MgAlBO4 [Pnma] by r2SCAN+rVV10 → shear modulus 124 GPa, Young's modulus 304 GPa